Computed values

According to r²SCAN, rhombohedral Al7As3Sb4 (R3m) has a lowest zone-centre optic mode frequency (negative when imaginary) of 33.99 cm-1, a mean κ_lat (T = 300 K) of 32.13 W/(m·K), a basal-plane (⊥ c) lattice thermal conductivity at T = 300 K of 37.21 W/(m·K), a lattice thermal conductivity in the c direction at 300 K of 21.96 W/(m·K) and a κ_l,avg (300 K, no isotope scattering) of 32.66 W/(m·K).